V_O in a-InGaZnO₄, 168-atom sample no. 8 by HSE06 + transition-state theory with r2SCAN prefactors (remark: a learned potential made the glass; not checked against measurements; corrected for the glass's own relaxation; a lower path may be missing) -> log10 D (cm²/s) at 100 °C, q = +2 -20.2, log10 D (cm²/s) at 200 °C, q = +2 -16.2, log10 D (cm²/s) at 300 °C, q = +2 -13.6, log10 D (cm²/s) at 400 °C, q = +2 -11.8